* H interstitial near the amorphous SiO2/monolayer MoS2 interface, site 0.4 Å deep in the MoS2 monolayer from interface 2, bound to 1 O (charge +1) or to 1 S (charge -1): HSE06+D3(BJ) (remark: one site in one model; its depth differs with its charge; this method missed its lab check; includes rebonding) Franck–Condon level for the 0 → +1 charge change, measured up from the VBM of monolayer MoS2 0.66 eV, E(q = +1, geometry of q = 0) − E(q = +1, relaxed geometry) 0.90 eV, ΔQ = (Σ mi ΔR_i²)^½ between charge states +1 and 0 8.0 amu^½ Å